Q: What does r2SCAN+rVV10 with HSE06 band edges give for a cadmium vacancy defect (VCd) in Cd₄TeSe₃ (Pmm2) (1a (0, 0, 0)) (remark: further charges may be stable)?
A: The ZPL energy for electron capture by the -1 charge state is 0.50 eV, the reorganisation energy λ for electron capture by a centre of charge -1 is 0.19 eV, the average phonon energy for electron capture in charge state -1 is 16 meV, the lower-bound estimate of the Huang–Rhys parameter S for electron trapping in charge state -1 is 12.2, the classical barrier for electron capture by multiphonon emission at a center of charge -1 is 0.13 eV and the PL peak position for radiative electron capture by the -1 charge state is 0.31 eV.

Task: estimate the HSE06 result for a substitutional aluminum impurity at the silicon site (AlSi) in 8H-SiC (P6₃mc) (2b position, fractional coordinates 1/3, 2/3, 0.75) (remark: further charges may be stable).
Answer: ZPL energy for electron capture by the 0 charge state 2.22 eV, reorganisation energy λ for electron capture by a centre of charge 0 0.34 eV, average phonon energy for electron capture in charge state 0 89 meV, lower-bound estimate of the Huang–Rhys parameter S for electron trapping in charge state 0 3.8, classical barrier for electron capture by multiphonon emission at a center of charge 0 2.56 eV and PL peak position for radiative electron capture by the 0 charge state 1.88 eV

Q: What does r2SCAN with HSE06 band edges give for Lu vacancy in Lu3Ga5O12 (Ia-3d)?
A: The ZPL energy for electron capture by the -2 charge state is 3.01 eV, the reorganisation energy λ for electron capture by a centre of charge -2 is 1.23 eV, the average phonon energy for electron capture in charge state -2 is 51 meV, the lower-bound estimate of the Huang–Rhys parameter S for electron trapping in charge state -2 is 24.2, the classical barrier for electron capture by multiphonon emission at a center of charge -2 is 0.65 eV and the PL peak position for radiative electron capture by the -2 charge state is 1.78 eV.

Task: estimate the r2SCAN with HSE06 band edges result for a tellurium vacancy defect (VTe) in Li₈N₂Te (I4₁md).
Answer: ZPL energy for electron capture by the +1 charge state 1.76 eV, reorganisation energy λ for electron capture by a centre of charge +1 0.42 eV, average phonon energy for electron capture in charge state +1 57 meV, lower-bound estimate of the Huang–Rhys parameter S for electron trapping in charge state +1 7.4, classical barrier for electron capture by multiphonon emission at a center of charge +1 1.08 eV and PL peak position for radiative electron capture by the +1 charge state 1.34 eV

Task: estimate the r2SCAN+rVV10 with HSE06 band edges result for a substitutional promethium impurity at the magnesium site (PmMg) in Mg₂TeSe (Cm) (2a (0.75, 0, 0.21)) (remark: further charges may be stable).
Answer: zero-phonon line (ZPL) for hole capture at q = 0 2.36 eV, lattice relaxation energy for hole capture by the 0 charge state 0.58 eV, avg. phonon energy (h⁺ capture at q = 0) 23 meV, Huang–Rhys factor (lower bound) for hole capture in the 0 charge state 25.6, classical hole capture barrier (q = 0) 1.37 eV and emission maximum assuming radiative hole capture by a center of charge 0 1.78 eV

Task: estimate the r2SCAN with HSE06 band edges result for a substitutional manganese impurity at the gallium site (MnGa) in Ga₃Sr₃SbSi₂O₁₄ (P321) (remark: further charges may be stable).
Answer: ZPL energy for electron capture by the +1 charge state 2.90 eV, reorganisation energy λ for electron capture by a centre of charge +1 1.42 eV, average phonon energy for electron capture in charge state +1 79 meV, lower-bound estimate of the Huang–Rhys parameter S for electron trapping in charge state +1 17.9, classical barrier for electron capture by multiphonon emission at a center of charge +1 0.39 eV and PL peak position for radiative electron capture by the +1 charge state 1.48 eV

Q: What does r2SCAN+rVV10 with HSE06 band edges give for a substitutional phosphorus impurity at the silicon site (PSi) in stannite CdCu₂SiTe₄?
A: The ZPL energy for electron capture by the +1 charge state is 0.67 eV, the reorganisation energy λ for electron capture by a centre of charge +1 is 0.12 eV, the average phonon energy for electron capture in charge state +1 is 17 meV, the lower-bound estimate of the Huang–Rhys parameter S for electron trapping in charge state +1 is 7.0, the classical barrier for electron capture by multiphonon emission at a center of charge +1 is 0.64 eV and the PL peak position for radiative electron capture by the +1 charge state is 0.55 eV.

Task: estimate the r2SCAN with HSE06 band edges result for a substitutional lanthanum impurity at the barium site (LaBa) in UBa₂Na₂O₂S₄ (P-1) (remark: further charges may be stable).
Answer: zero-phonon line (ZPL) for hole capture at q = 0 1.77 eV, lattice relaxation energy for hole capture by the 0 charge state 0.48 eV, avg. phonon energy (h⁺ capture at q = 0) 48 meV, Huang–Rhys factor (lower bound) for hole capture in the 0 charge state 9.9, classical hole capture barrier (q = 0) 0.87 eV and emission maximum assuming radiative hole capture by a center of charge 0 1.29 eV